Computed values

According to r2SCAN on r2SCAN+rVV10 geometries, an F atom (bonded to Al; accepting 2 H bonds from O) of intact adsorbed AlMe2F on hydroxylated α-Al2O3(0001) surface with 15.3 bridging OH groups per nm² (coverage 0.73 × 10¹⁴ cm⁻²) has a ground-state QTAIM charge of F of -0.87 e, a net Bader charge of the core-ionized fluorine atom, core-hole charge included of -0.03 e and an adsorbate Bader electron gain in the core-hole state (overstates charge transfer) of 0.10.